Computed values

CdPbS2 (P-6m2) (on the lattice of PbCdSe2) was studied in rev-vdW-DF2 (remark: doubtful: a control may not isolate what it is meant to, or may not be quite as described), where its DOS near EF (about ±0.2 eV) equals 0.408 states/eV per atom.
BaCaCr2O6 (P4/mmm) (no spin) was studied in PBEsol, where its DOS near EF (about ±0.2 eV) equals 0.584 states/eV per atom and its energy referenced to the state obtained from a ferromagnetic (FM) initial guess equals 76.91 meV per Cr atom.
CGeSi2 (Pm) was studied in WC, where its DOS near EF (about ±0.2 eV) equals 0.065 states/eV per atom.
CrI2P2W (P-6m2) (on the lattice of WMoP2I2) was studied in r²SCAN+rVV10 (remark: doubtful), where its DOS near EF (about ±0.2 eV) equals 0.677 states/eV per atom.
MoNbS3Se (P3m1) (-1.2% biaxial strain in the (10-10) plane) was studied in rev-vdW-DF2, where its DOS near EF (about ±0.2 eV) equals 0.463 states/eV per atom, its energy relative to the unstrained structure equals 2.557 meV atom⁻¹ and its average in-plane stress (σxx + σyy)/2 (tensile > 0) equals -1.591 GPa.
Within PBEsol, hcp platinum (P6_3/mmc) (remark: doubtful) is found to have a DOS near EF (about ±0.2 eV) of 1.940 states/eV per atom.
HfCo2 (Fd-3m) (-0.5% biaxial strain in the (001) plane) was studied in PBEsol, where its DOS near EF (about ±0.2 eV) equals 1.337 states/eV per atom, its spin polarization near the Fermi level equals -3.34 %, its maximum spin magnetic moment on a single atom equals 0.312 μB, its energy relative to the unstrained structure equals 0.797 meV atom⁻¹ and its average in-plane stress (σxx + σyy)/2 (tensile > 0) equals -1.663 GPa.
Within PBEsol, Au7Pd (Cmmm) (-1% uniaxial strain along [100]) is found to have a DOS near EF (about ±0.2 eV) of 0.328 states/eV per atom and a stress along the uniaxial loading direction (positive for tension) of -0.662 GPa.
An isolated sheet of NbS4W (-1.5% biaxial strain in its plane) was studied in r2SCAN, where its DOS near EF (about ±0.2 eV) equals 0.420 states/eV per atom, its energy relative to the unstrained structure equals 7.665 meV atom⁻¹ and its average in-plane stress (tensile positive) equals -2.664 N/m.
fcc tantalum metal was studied in PBEsol, where its DOS near EF (about ±0.2 eV) equals 1.204 states/eV per atom and its avg. Fermi velocity vF equals 5.711 10⁵ m/s.
NiZnSe2 (R-3m) (-1.6% biaxial strain in the (0001) plane) was studied in r2SCAN, where its DOS near EF (about ±0.2 eV) equals 0.615 states/eV per atom, its avg. Fermi velocity vF equals 4.965 10⁵ m/s, its energy relative to the unstrained structure equals 4.267 meV atom⁻¹ and its average in-plane stress (σxx + σyy)/2 (tensile > 0) equals -2.628 GPa.
Within LDA, fluorite-type germania is found to have a DOS near EF (about ±0.2 eV) of 0.099 states/eV per atom.
Ag2NiSn (Pmn2_1) was studied in PBE, where its DOS near EF (about ±0.2 eV) equals 0.464 states/eV per atom.
Within r²SCAN+rVV10, CuRu (Cmmm) is found to have a DOS near EF (about ±0.2 eV) of 1.227 states/eV per atom and an avg. Fermi velocity vF of 3.780 10⁵ m/s.
Within AM05, hcp lithium metal (P6_3/mmc) (-1% uniaxial strain along [11-20]) is found to have a DOS near EF (about ±0.2 eV) of 0.492 states/eV per atom and an avg. Fermi velocity vF of 7.645 10⁵ m/s.
Within PBE, NbP (P63/mmc) (remark: doubtful) is found to have a DOS near EF (about ±0.2 eV) of 0.663 states/eV per atom.
FePtMn (Imm2) was studied in PBE+rVV10L (remark: not the ground state), where its DOS near EF (about ±0.2 eV) equals 0.784 states/eV per atom, its avg. Fermi velocity vF equals 3.548 10⁵ m/s, its spin polarization near the Fermi level equals -24.04 % and its maximum spin magnetic moment on a single atom equals 3.413 μB.
PdReTe4 (P-3m1) (at 3 GPa) was studied in rev-vdW-DF2, where its DOS near EF (about ±0.2 eV) equals 0.888 states/eV per atom.
AgTaW3 (Cm) (+1% uniaxial strain along [001]) was studied in PBE (remark: doubtful: the average over energy may be far from the value at the Fermi level itself, and can even change the other way), where its DOS near EF (about ±0.2 eV) equals 0.649 states/eV per atom.
CMo2NTi4 (P-3m1) was studied in r2SCAN, where its DOS near EF (about ±0.2 eV) equals 0.828 states/eV per atom.
CoGeH3 (Cmcm) (at 4 GPa) was studied in r²SCAN+rVV10, where its DOS near EF (about ±0.2 eV) equals 0.309 states/eV per atom.
Within WC, Ag5Cu2In3 (Pm) (at 3 GPa) is found to have a DOS near EF (about ±0.2 eV) of 0.301 states/eV per atom.
Within PBE, AlBrLiP (P6_3mc) (on the lattice of LiAlPCl) is found to have a DOS near EF (about ±0.2 eV) of 0.228 states/eV per atom.
Ge9Sn (Imm2) was studied in PBE, where its DOS near EF (about ±0.2 eV) equals 0.044 states/eV per atom.
Within WC, TiCo (P-6m2) is found to have a DOS near EF (about ±0.2 eV) of 1.346 states/eV per atom and an avg. Fermi velocity vF of 2.250 10⁵ m/s.
PdSb2Sn (R3m) (+0.75% shear strain between [11-20] and [1-100]) was studied in PBE, where its DOS near EF (about ±0.2 eV) equals 0.402 states/eV per atom, its avg. Fermi velocity vF equals 7.080 10⁵ m/s, its energy relative to the unstrained structure equals 0.053 meV atom⁻¹ and its shear stress equals 0.074 GPa.
Within optB88-vdW, fcc titanium (at 2 GPa) is found to have a DOS near EF (about ±0.2 eV) of 1.660 states/eV per atom, an avg. Fermi velocity vF of 3.593 10⁵ m/s and an enthalpy relative to the P6/mmm phase of 75.10 meV atom⁻¹.
vanadium aluminum carbide MAX phase was studied in LAK, where its DOS near EF (about ±0.2 eV) equals 0.526 states/eV per atom.
Within PBE, L11 CuPt (remark: doubtful) is found to have a DOS near EF (about ±0.2 eV) of 0.434 states/eV per atom.
BFeNiP (Pm) (at 4 GPa) was studied in LDA, where its DOS near EF (about ±0.2 eV) equals 0.571 states/eV per atom.
TiVO4 (I-4m2) (+1% biaxial strain in the (110) plane) was studied in PBEsol+U, where its DOS near EF (about ±0.2 eV) equals 0.540 states/eV per atom, its spin polarization near the Fermi level equals 100 % and its maximum spin magnetic moment on a single atom equals 1.116 μB.
Ba2RuSnO6 (P4/mmm) (+2% uniaxial strain along [100]) was studied in PBE, where its DOS near EF (about ±0.2 eV) equals 0.325 states/eV per atom, its spin polarization near the Fermi level equals -56.02 %, its maximum spin magnetic moment on a single atom equals 1.490 μB, its energy relative to the unstrained structure equals 3.586 meV atom⁻¹ and its stress along the uniaxial loading direction (positive for tension) equals 4.153 GPa.